With r²SCAN, we obtain for Sn₂AgYS₄ (space group P2/m, #10) an E above hull of 119 meV atom⁻¹, a cohesive energy of 4.07 eV per atom, a mass per unit volume of 5.05 g/cc and a formation energy with SOC of -0.901 eV per atom.
With r2SCAN+rVV10, we obtain for C₃₄H₂₈Cl₄Cu₂N₂O₈ (space group P1̄, #2) a volume of 10.7 Å3/atom.
With r2SCAN+rVV10, we obtain for RbGaGeS4 (space group P21) an occupation n_4p per Rb atom of 6.0, an occupied Rb 4p band centre relative to the VBM of -9.75 eV, an occupation n_4s per Ga atom of 0.9, an occupied Ga 4s band centre relative to the VBM of -7.15 eV, an occupation n_4p per Ga atom of 1.7 and an occupation n_4s per Ge atom of 1.2.
Calculations on Cu2NiTe4 (space group Imma) with r²SCAN yield an occupation n_3d per Cu atom of 9.7, a barycentre of the filled part of the Cu 3d band referenced to the Fermi energy of -3.22 eV, an occupation n_3d per Ni atom of 8.8, a barycentre of the filled part of the Ni 3d band referenced to the Fermi energy of -2.52 eV, an occupation n_5s per Te atom of 1.9 and a barycentre of the filled part of the Te 5s band referenced to the Fermi energy of -11.70 eV.
Calculations on CeLi₂Rb₂Te₄ (space group C2/m, #12) with r2SCAN+rVV10 shifted to the HSE06 gap yield a computed excess of the optical onset over the energy gap of 0.37 eV, a lowest photon energy with direct absorption coefficient α_dir ≥ 10 μm⁻¹ of 1.92 eV, an absorption coefficient at 589 nm from direct transitions of 25 per μm and a photovoltaic efficiency limit of a 0.5 μm film from direct optical transitions of 22.2 %.
Calculations on Zr3NbCu2 (space group P4/mmm) with r²SCAN (remark: elastically unstable) yield a second-order elastic constant C11 of 131 GPa, a second-order elastic constant C12 of 142 GPa, a second-order elastic constant C13 of 103 GPa, a second-order elastic constant C33 of 140 GPa, a second-order elastic constant C44 of 49.7 GPa and a second-order elastic constant C66 of 37.4 GPa.
With r²SCAN, we obtain for SnNiCa (space group Pnma, #62) a ratio of absorption cross-section to particle volume for a small sphere suspended in water at wavelengths of 400 to 700 nm of 22 μm²/μm³ and a ratio of absorption cross-section to particle volume for a small sphere suspended in water at wavelengths of 700 to 1350 nm of 8.7 μm²/μm³.
With r2SCAN shifted to the HSE06 gap, we obtain for EuHfB₂O₆ (space group R3̄, #148) a lowest photon energy with direct absorption coefficient α_dir ≥ 1 μm⁻¹ of 3.39 eV, a computed excess of the optical onset over the energy gap of 0.05 eV, a lowest photon energy with direct absorption coefficient α_dir ≥ 10 μm⁻¹ of 3.66 eV, an absorption coefficient at 589 nm from direct transitions of 0.00 per μm and a photovoltaic efficiency limit of a 0.5 μm film from direct optical transitions of 1.7 %.
Calculations on HgH2F3 (space group P21/m) with r2SCAN+rVV10 yield an imaginary part of the interband dielectric function at 3 eV of 0.06 and an imaginary part of the interband dielectric function at 5 eV of 1.8.
Calculations on InZr₄N (space group P2/m, #10) with r²SCAN yield an occupation n_4d per Zr atom of 2.9, a barycentre of the filled part of the Zr 4d band referenced to the Fermi energy of -1.66 eV, an occupation n_5s per In atom of 1.1, a barycentre of the filled part of the In 5s band referenced to the Fermi energy of -5.90 eV, an occupation n_5p per In atom of 2.3 and a barycentre of the filled part of the In 5p band referenced to the Fermi energy of -2.36 eV.
Calculations on Y4SiBr6 (space group Pbam) with r2SCAN+rVV10 yield an E_f of -1.81 eV per atom.
With r²SCAN, we obtain for barium metatantalate (space group P3̄1m, #162) an E(VB) − E(VB−1) of 0.31 eV.